Calculations on the bismuth cadmium sulfide Bi4CdS7 in Cm, #8 with r2SCAN+rVV10 yield a ⟨V_Bader⟩(Bi) of 22.5 Å³, a ⟨V_Bader⟩(Cd) of 16.9 Å³ and a ⟨V_Bader⟩(S) of 27.6 Å³. Calculations on the rubidium praseodymium neodymium telluride Rb3PrNd2Te6 in C2/m, #12 with r2SCAN+rVV10 yield a ⟨V_Bader⟩(Rb) of 29.9 Å³, a ⟨V_Bader⟩(Pr) of 22.4 Å³, a ⟨V_Bader⟩(Nd) of 21.7 Å³ and a ⟨V_Bader⟩(Te) of 52.2 Å³. Calculations on intermetallic TaIrPd2 in Amm2, #38 with r2SCAN meta-GGA yield a ⟨V_Bader⟩(Ta) of 12.3 Å³, a ⟨V_Bader⟩(Pd) of 15.2 Å³ and a ⟨V_Bader⟩(Ir) of 17.6 Å³. With r2SCAN+rVV10, we obtain for Na4LaY3Te8 in R-3m a ⟨V_Bader⟩(Na) of 10.2 Å³, a ⟨V_Bader⟩(La) of 22.9 Å³, a ⟨V_Bader⟩(Y) of 16.6 Å³ and a ⟨V_Bader⟩(Te) of 49.7 Å³. Calculations on the yttrium tungsten oxide YW4O12 in Fmmm, #69 with r2SCAN+U yield a ⟨V_Bader⟩(Y) of 11.7 Å³, a ⟨V_Bader⟩(W) of 9.4 Å³ and a ⟨V_Bader⟩(O) of 13.9 Å³. Calculations on the silver chromium oxide Ag2Cr2O7 in P-1, #2 with r2SCAN meta-GGA yield a ⟨V_Bader⟩(Ag) of 17.6 Å³, a ⟨V_Bader⟩(Cr) of 7.1 Å³ and a ⟨V_Bader⟩(O) of 13.8 Å³. Calculations on ordered YIn1.5Ga1.5 in Pmmm, #47 with r2SCAN meta-GGA yield a ⟨V_Bader⟩(Y) of 16.3 Å³, a ⟨V_Bader⟩(In) of 24.9 Å³ and a ⟨V_Bader⟩(Ga) of 22.6 Å³. With r2SCAN meta-GGA, we obtain for intermetallic La5Sn2 in C2/c, #15 a ⟨V_Bader⟩(La) of 30.9 Å³ and a ⟨V_Bader⟩(Sn) of 40.9 Å³. With r2SCAN meta-GGA, we obtain for CsZn4P3 in P4/mmm a ⟨V_Bader⟩(Cs) of 35.5 Å³, a ⟨V_Bader⟩(Zn) of 13.8 Å³ and a ⟨V_Bader⟩(P) of 27.0 Å³. Calculations on the barium silver tantalum oxide BaAg2Ta2O7 in I4/mmm, #139 with r2SCAN meta-GGA yield a ⟨V_Bader⟩(Ag) of 19.0 Å³, a ⟨V_Bader⟩(Ba) of 20.1 Å³, a ⟨V_Bader⟩(Ta) of 9.2 Å³ and a ⟨V_Bader⟩(O) of 13.4 Å³. With r2SCAN+U, we obtain for the barium iron rhodium oxide Ba3Fe2RhO9 in P63mc, #186 a ⟨V_Bader⟩(Ba) of 21.5 Å³, a ⟨V_Bader⟩(Fe) of 7.5 Å³, a ⟨V_Bader⟩(Rh) of 9.5 Å³ and a ⟨V_Bader⟩(O) of 12.4 Å³. With r2SCAN+U, we obtain for the silver lead neptunium bromide Ag2PbNpBr8 in P-1, #2 a ⟨V_Bader⟩(Ag) of 24.3 Å³, a ⟨V_Bader⟩(Pb) of 26.2 Å³, a ⟨V_Bader⟩(Np) of 19.8 Å³ and a ⟨V_Bader⟩(Br) of 38.5 Å³. Calculations on the yttrium iridium oxide Y3IrO6 in R-3, #148 with r2SCAN meta-GGA yield a ⟨V_Bader⟩(Y) of 12.6 Å³, a ⟨V_Bader⟩(Ir) of 14.5 Å³ and a ⟨V_Bader⟩(O) of 13.8 Å³. Calculations on intermetallic Mg2Pd5 in C2/c, #15 with r2SCAN meta-GGA yield a ⟨V_Bader⟩(Mg) of 5.5 Å³ and a ⟨V_Bader⟩(Pd) of 19.2 Å³. Calculations on Sc4CSe2 in Cmmm, #65 with r2SCAN meta-GGA yield a ⟨V_Bader⟩(Sc) of 14.8 Å³, a ⟨V_Bader⟩(C) of 20.9 Å³ and a ⟨V_Bader⟩(Se) of 32.4 Å³. Calculations on the cesium uranium plutonium oxide Cs2U3PuO12 in R-3m, #166 with r2SCAN+U yield a ⟨V_Bader⟩(Cs) of 42.2 Å³, a ⟨V_Bader⟩(U) of 14.3 Å³, a ⟨V_Bader⟩(Pu) of 16.3 Å³ and a ⟨V_Bader⟩(O) of 17.3 Å³.